{"compound": "intermetallic CaMgIn", "space_group": "P31m", "system": "neutral Ca-on-Mg antisite defect (CaMg), 27-atom cell, from the pure elements", "method": "r2SCAN", "formation energy [eV]": 0.12}
{"compound": "Zr2Pd3NiAl2", "space_group": "P3m1", "system": "neutral Al vacancy (next to 3 Ni and 3 Pd), 32-atom cell, from the pure elements", "method": "SCAN+rVV10", "remark": "doubtful: it includes the strain energy of another functional's geometry", "formation energy [eV]": 3.42}
{"compound": "Cs3As (cesium arsenide)", "space_group": "P6_3cm", "system": "neutral Cs-site vacancy (VCs) (next to 3 As and 9 Cs), 24-atom cell, Cs-rich", "method": "HSE06", "remark": "doubtful: it includes the strain energy of another functional's geometry", "formation energy [eV]": 0.98}
{"compound": "W2SeTe3", "system": "neutral W-site vacancy (VW) (next to 2 Se, 4 Te and 2 W) in a sheet, 36-atom cell, from the pure elements", "method": "MACE-MPA-0 (machine-learned potential)", "formation energy [eV]": 1.75}
{"compound": "NbMo2Pt", "space_group": "P42/mmc", "system": "neutral Nb vacancy, 32-atom cell, from the pure elements", "method": "HSE06", "remark": "doubtful: it includes the strain energy of another functional's geometry", "formation energy [eV]": 2.38}
{"compound": "La4AsTe7", "space_group": "P-4m2", "system": "neutral As self-interstitial (As_i), 24-atom cell, from the pure elements", "method": "PET-OMAD-S (machine-learned potential)", "remark": "doubtful: the cell's symmetry or starting geometry may have kept it from a lower structure", "formation energy [eV]": 1.88}
{"compound": "Ag2CrO2 (silver chromium oxide)", "space_group": "P-3m1", "system": "neutral O-site vacancy (VO), 35-atom cell, from the pure elements", "method": "PBEsol", "formation energy [eV]": 4.34}
{"compound": "Ga7P2As5", "space_group": "Cm", "system": "neutral As vacancy (site 5 of 5), 28-atom cell, from the pure elements", "method": "r2SCAN", "formation energy [eV]": 3.77}
{"compound": "Sn3PS4F3", "space_group": "R3", "system": "neutral H in an interstitial position (H_i), 33-atom cell, from the pure elements", "method": "BEEF-vdW", "remark": "doubtful: it includes the strain energy of another functional's geometry", "formation energy [eV]": 1.18}
{"compound": "La2PdCu3Ge4 (lanthanum palladium copper germanide)", "space_group": "P-4m2", "system": "neutral Pd-on-Cu antisite defect (PdCu) (5-fold site), 30-atom cell, from the pure elements", "method": "HSE06", "remark": "doubtful: it includes the strain energy of another functional's geometry", "formation energy [eV]": -1.04}
{"compound": "InSbGeTe4", "space_group": "R3m", "system": "neutral Sb-site vacancy (VSb), 28-atom cell, from the pure elements", "method": "HSE06", "remark": "doubtful: it includes the strain energy of another functional's geometry", "formation energy [eV]": 1.57}
{"compound": "Ti4TaV3C4 (titanium tantalum vanadium carbide)", "space_group": "R3m", "system": "neutral vanadium-site vacancy (v_V), 24-atom cell, from the pure elements", "method": "MS-PBEl", "remark": "doubtful: it includes the strain energy of another functional's geometry", "formation energy [eV]": 3.77}
{"compound": "KNa2YCl6 (potassium sodium yttrium chloride)", "space_group": "R3", "system": "neutral Na-site vacancy (VNa) (site 1 of 2), 30-atom cell, from the pure elements", "method": "PBEsol", "formation energy [eV]": 4.94}
{"compound": "Ba3LaO4 (barium lanthanum oxide)", "space_group": "C2/m", "system": "neutral N in an interstitial position (N_i), 32-atom cell, from the pure elements", "method": "PBEsol", "formation energy [eV]": 0.48}
{"compound": "GaIn5P3As3", "space_group": "Pmm2", "system": "neutral Ga self-interstitial (Ga_i), 24-atom cell, from the pure elements", "method": "r2SCAN", "remark": "doubtful", "formation energy [eV]": 2.70}
{"compound": "Ta5As2P3", "space_group": "P-6m2", "system": "neutral P-on-As antisite defect (PAs), 30-atom cell, from the pure elements", "method": "r²SCAN+SOC", "remark": "doubtful: it includes the strain energy of another functional's geometry", "formation energy [eV]": -0.68}